Computed values

According to HSE06 on r2SCAN geometries, an O vacancy (charge +1; the missing O was bonded to 1 In, 1 Ga and 2 Zn; nearest metals Ga at 1.6 Å, Zn at 2.1 Å, In at 2.3 Å, Zn at 2.7 Å and Ga at 3.4 Å) in amorphous InGaZnO4 (cooled at 270 K/ps) (remark: not checked against measurements; a learned potential made the glass; the structure isn't a minimum in HSE06; this form is never the stable one in HSE06) has an overall ESR hyperfine broadening from In, Ga and H nuclei (standard deviation σ) of 69.7 mT, an RMS field spread σ_B of the whole In, Ga and H EPR hyperfine pattern about its center of gravity (largest single-nucleus contribution excluded) of 3.8 mT and a spin-density participation ratio normalised to a cell of about 170 atoms of 0.037.